{"compound": "wurtzite AlN", "space_group": "P63mc", "system": "Ca on Al's site next to S on N's site, charge +1, spin 1/2, about Cs symmetry, nucleus: Al with 4 N at 1.86 to 1.90 Å, 1.9 Å from the atom with the most spin, mean of 2 alike", "method": "HSE06", "remark": "the sign means little, as η is near 1", "²⁷Al CQ [MHz]": 5.76, "η_EFG": 0.97}
{"compound": "alpha-Al2O3", "space_group": "#167", "system": "interstitial Cu neighboring La on the Al site, charge 0, spin 1/2, about C1 symmetry, nucleus: Al with 6 O at 1.77 to 2.11 Å, 4.08 Å from the atom with the most spin", "method": "r2SCAN on HSE06 geometries", "remark": "this charge is never the stable one", "²⁷Al CQ [MHz]": -14.9, "local spin population from Voronoi analysis [electrons]": 0.006}